First-principles data

crystal & theory & RPBE adsorption energy of H [eV] & RPBE-calculated adsorption energy E$_{ads}$ for OH [eV] & RPBE adsorption energy of H relative to that of OH [eV] \\
\hline
beta-MoGe$_{2}$ (001) surface & RPBE & 0.03 & -0.03 & 0.06 \\